Calculated properties

## (100)-oriented Au₂InSb surface (Pmmn, no. 59), 8.8-Å-thick slab
MACE-MPA-0 (machine-learned potential) results
surface energy: 0.5 J m-2

## HfS₆Zr₂ (R3̄, no. 148), free-standing 2D crystal, layer count 2
N12-SX results
E_vac − E_CBM: 4.9 eV

## MgPb3S2Se2 (R-3m), (10-10) surface, 4.7 Å film
HSE06 results
E_vac − E_CBM: 3.0 eV

## Cr₂N₅W₃ (P6̄m2, no. 187), Nb_W (site 2 of 2), 1 of 12 replaced
r2SCAN+SOC results
density of electronic states g(E) within roughly 0.4 eV on either side of the Fermi level: 0.681 states/eV per atom

## ordered TaW₀.₅Mo₀.₅S₄ (P6̄m2, no. 187), Sb_S (site 2 of 4), x_Sb = 12.5%
r2SCAN results
density of electronic states g(E) within roughly 0.4 eV on either side of the Fermi level: 0.470 states/eV per atom

## WCo3Ni4 (I4/mmm), neutral H interstitial, 32-atom cell, from the pure elements
optPBE-vdW results
remark: doubtful: it includes the strain energy of another functional's geometry
formation enthalpy: 0.4 eV

## KSnFBr2 (P21/m), neutral Br vacancy (5-fold site), 30-atom cell, from the pure elements
r2SCAN results
remark: doubtful: it includes the strain energy of another functional's geometry
formation enthalpy: 3.0 eV

## CoMo₂W₂ (P1, no. 1)
BEEF-vdW results
magnetic moment per atom: 0.4 μB/atom

## (110)-oriented Fe₂Mn₄Ni₃Pt surface (P4mm, no. 99), 4.0-Å-thick slab
WC results
magnetic moment per atom: 2.3 μB/atom

## Ni6SiS2 (I4mm), (100) surface, 6.9 Å film
HSE06 results
density of electronic states g(E) within roughly 0.2 eV on either side of the Fermi level: 0.427 states/eV per atom

## CoAl (P3m1), (11-20) surface, 4.0 Å film
HSE06 results
density of electronic states g(E) within roughly 0.2 eV on either side of the Fermi level: 0.145 states/eV per atom
spin polarization near the Fermi level: 67.63 %
largest atomic spin magnetic moment: 2.050 Bohr magnetons

## K2BC3N3 (Fdd2), (010) surface, 6.6 Å film
r2SCAN results
surface energy: 0.2 J m-2